Simulation summary

rev-vdW-DF2//r2SCAN+rVV10 run on bare Cu(111), reaction [C6H5S]* + Ru(EtCp)2 → EtCp* + [C6H5S]Ru(EtCp) (Ru(EtCp)2 = bis(ethylcyclopentadienyl)ruthenium) at a full inhibitor layer of benzenethiol (bound by PhSH → C6H5S* + ½ H2; 5.4 per nm²), less one molecule per cell,, 1.48 nm² cell (remark: not checked against measurements; the separated products may be too high) finished: reaction energy (from the separated reactants to the separated products) = 2.33 eV